First-principles data

Within r²SCAN+rVV10, the reaction O-InMe2* + MeOH → O-InMe(OMe)* + CH4 (co-reactant's ligand exchange; following O-H* + InMe3 → O-InMe2* + CH4; the grafted In is bonded to one O and one OH of the surface) on α-cristobalite SiO2(101) with a single-silanol surface concentration of 4.9 × 10¹⁴ cm⁻² (1.63 nm² cell) is found to have a length of the newly formed In–O bond in the product of 2.03 angstrom and a length of the newly formed H–O bond in the product of 1.02 angstrom.